First-principles data

The (100) surface of Cd4SnS5 in I4/mmm (7.7 Å film) was studied in HSE06, where its electron affinity equals 4.2 eV.
Within SCAN+rVV10, a (010) thin film of CaPb2Te3 (roughly 10 angstroms thick) is found to have an electron affinity of 3.5 eV.
The (100) surface plane of KEuPdO3 in C2/m, #12 (6.3 Å thick layer) was studied in HISS, where its electron affinity equals 1.6 eV.
The (010) surface plane of CuGeO3 in P21/c, #14 (10.1 Å thick layer) was studied in PBEsol, where its electron affinity equals 6.3 eV.
The (11-20) surface plane of NaLiBe2As2 in P-3m1, #164 (7.6 Å thick layer) was studied in TPSS, where its electron affinity equals 3.0 eV.
The (010) surface plane of ZrGeO4 in P21/c, #14 (7.0 Å thick layer) was studied in PBEsol, where its electron affinity equals 4.7 eV.
Within sX-LDA, the (11-20) surface plane of Ca3SeC3 in P-6m2, #187 (4.0 Å thick layer) is found to have an electron affinity of 2.3 eV.
Within r2SCAN, a (110) thin film of Ba2CaTeO6 (roughly 12 angstroms thick) is found to have an electron affinity of 2.5 eV.
Within HISS, the (10-10) surface plane of Cs3ClBr2 in P-3m1, #164 (17.4 Å thick layer) is found to have an electron affinity of 0.8 eV.
Within r2SCAN, the (11-20) surface plane of LiTiTe2 in P-3m1, #164 (9.7 Å thick layer) (remark: doubtful) is found to have an electron affinity of 4.5 eV.
The (001) surface of IrAsTe in P213 (15.4 Å film) was studied in BLYP, where its electron affinity equals 4.2 eV.
Within optB86b-vdW, a sheet of Cu2MoSe4 in I-42m (1 layer) is found to have an electron affinity of 4.4 eV.
Within PBEsol, the (010) surface plane of MgCd2SSe2 in Cmc21, #36 (10.9 Å thick layer) is found to have an electron affinity of 4.3 eV.
Within rev-vdW-DF2, the (101) surface plane of Rb2TeCl2Br4 in I4/m, #87 (18.3 Å thick layer) is found to have an electron affinity of 4.0 eV.
The (11-20) surface plane of SrTiSb2 in R-3m, #166 (8.2 Å thick layer) was studied in HSEsol (remark: doubtful: this k-mesh is coarse for a metal), where its electron affinity equals 3.4 eV.
Within SCAN+rVV10, the (010) surface plane of PbSn2Te3 in Immm, #71 (12.7 Å thick layer) is found to have an electron affinity of 3.6 eV.
Within r2SCAN+D3(BJ), a 2D slab of InBiS in C2/m, #12 (2-layer slab) is found to have an electron affinity of 3.7 eV.
Within rVV10, a 2D slab of GaSF in P3m1, #156 (1L nanosheet) (remark: doubtful) is found to have an electron affinity of 4.0 eV.
Within HSE12s, a 2D slab of VSCl in C2/m, #12 (2-layer slab) (remark: doubtful: this k-mesh is coarse for a metal) is found to have an electron affinity of 4.6 eV.
Within PBE0@PBE, the (001) surface of KHgS in C2/m (7.1 Å film) is found to have an electron affinity of 1.4 eV.
Within r2SCAN+D3(BJ), the (110) surface of CaPtP in Pmc21 (11.5 Å film) is found to have an electron affinity of 3.5 eV.
A 2D slab of PtOF2 in Pca21, #29 (2-layer slab) was studied in GAM, where its electron affinity equals 8.3 eV.
The (110) surface plane of Cs2KIrH6 in Fm-3m, #225 (6.2 Å thick layer) was studied in PBEsol, where its electron affinity equals 1.3 eV.
Within HSE03, the (010) surface plane of Ba2GeO2Te2 in P21/m, #11 (6.4 Å thick layer) is found to have an electron affinity of 2.8 eV.